Calculated properties

KPO3NH3 (P21/c), holes
functional: r2SCAN with spin–orbit coupling
remark: The holes are so heavy that they may hop rather than move in bands, which the calculation assumes
absolute Seebeck coefficient S(T = 600 K) at doping level N = 1e+18 cm⁻³: 837 μV/K
absolute Seebeck coefficient S(T = 600 K) at doping level N = 1e+19 cm⁻³: 638 μV/K
absolute Seebeck coefficient S(T = 600 K) at doping level N = 1e+20 cm⁻³: 440 μV/K
absolute Seebeck coefficient S(T = 600 K) at doping level N = 1e+21 cm⁻³: 238 μV/K

orthorhombic SnCdSbP (I2<sub>1</sub>2<sub>1</sub>2<sub>1</sub>), n-type conduction
functional: r2SCAN with spin–orbit coupling
remark: The undoped crystal's own electrons and holes change the coefficient by 10 μV/K or more up to 10¹⁸ per cm³ at 600 K and up to 10¹⁹ at 900 K, and the second set's often at heavier doping and lower temperature too. Those values hang on the gap, and on giving electrons and holes the same relaxation time. r2SCAN usually makes a gap too narrow. HSE06 gives these bands a gap of 0.28 eV
absolute Seebeck coefficient S(T = 600 K) at doping level N = 1e+18 cm⁻³: -86 μV/K
absolute Seebeck coefficient S(T = 600 K) at doping level N = 1e+19 cm⁻³: -108 μV/K
absolute Seebeck coefficient S(T = 600 K) at doping level N = 1e+20 cm⁻³: -92 μV/K